Computed values

At the r2SCAN level, Ti in solid solution in CoSi₂ in No. 225 (element-rich limits at μ_i = μ_i(pure element) or where a vacancy formation energy reaches zero, other compounds neglected) (remark: this method missed its lab check; this route is in doubt) shows an equilibrium activation energy Q for diffusion via Co vacancies in the Co-rich limit, measured from its lowest-energy site of 6.59 eV and an equilibrium activation energy for diffusion by the Co vacancy mechanism, relative to its most stable site (Si-rich limit) of 4.13 eV.